Simulation summary

[r2SCAN+rVV10] 3C-Ag(111)/tetragonal tin dioxide (101) interface, fit 3 (remark: this method failed a lab check: work of separation): W_sep = 1.34 J/m²
[r2SCAN+rVV10] P63/mmc Ru(10-10) on P4/nmm BiOCl(001) (remark: this method failed a lab check: work of separation): W_sep = 0.759 J/m²
[r2SCAN+rVV10] 3C-Ag(111)/orthorhombic AlGaN2(010) [wurtzite (10-10)] interface (remark: this method failed a lab check: work of separation): W_sep = 1.48 J/m²
[r2SCAN+rVV10] cubic sodium bromide (110)/orthorhombic ruthenium diarsenide (010) interface: W_sep = 0.326 J/m², shortest interatomic distance across the interface = 2.78 angstrom, interfacial dipole energy = -1.15 eV
[r2SCAN+rVV10] rutile-type iridium oxide (100)/monoclinic Ta2Te3(20-1) interface, fit 2: W_sep = 0.466 J/m², shortest interatomic distance across the interface = 2.20 angstrom, work function difference (IrO2 minus Ta2Te3) = 1.31 eV
[r2SCAN+rVV10] trigonal SrZn2As2(10-11)/tetragonal barium titanate (100) interface: W_sep = 1.21 J/m², shortest interatomic distance across the interface = 2.25 angstrom, interfacial dipole energy = -0.416 eV
[r2SCAN+rVV10] Pmc21 ScAlN2(010) [wurtzite (10-10)] on F-43m CdS(110): W_sep = 1.40 J/m², shortest interatomic distance across the interface = 2.17 angstrom, interfacial dipole energy = -1.81 eV
[r2SCAN+rVV10] orthorhombic dimolybdenum carbide (101)/rhombohedral barium hexafluorostannate (11-20) interface (remark: this method failed a lab check: work of separation): W_sep = 0.977 J/m²
[r2SCAN+rVV10] rhombohedral alumina(01-12)/ε-ZnO2H2(101) interface, fit 2: W_sep = 1.83 J/m², shortest interatomic distance across the interface = 1.87 angstrom, interfacial dipole energy = 0.896 eV
[r2SCAN+rVV10] hexagonal Sc5Ge3(10-11)/orthorhombic titanium digermanide (111) interface: W_sep = 2.51 J/m², shortest interatomic distance across the interface = 2.46 angstrom, work function difference (Sc5Ge3 minus TiGe2) = -1.13 eV
[r2SCAN+rVV10] cubic vanadium nitride (100)/cubic niobium monoxide (100) interface, fit 2: W_sep = 2.64 J/m², shortest interatomic distance across the interface = 2.08 angstrom, work function difference (VN minus NbO) = 0.387 eV
[r2SCAN+rVV10] tetragonal magnesium fluoride (100)/zircon-type hafnium silicate (110) interface, fit 2: W_sep = 1.93 J/m², shortest interatomic distance across the interface = 2.01 angstrom, interfacial dipole energy = -0.313 eV